First-principles data

r²SCAN gives a Zn atom (bonded to 4 O; 3.89 Å from the defect) at interstitial H (charge -1; as H on metal; nearest metals Zn at 1.6 Å, Zn at 1.7 Å, In at 3.2 Å, In at 3.4 Å and Zn at 3.4 Å) in reduced-density amorphous InGaZnO$_{4}$ (ρ = 5.53 g cm⁻³) (remark: not checked against measurements; a learned potential made the glass; usually not the lowest form at this charge; without the cell's charged background, about 0.2 eV higher per unit of positive charge; with the core hole its sign may differ) an initial-state chemical shift of the Zn 1s binding energy from its mean in the defect-free film of 0.11 eV and an initial-state Zn 1s core-level binding energy shift relative to the same atom in the defect-free structure of 0.04 eV.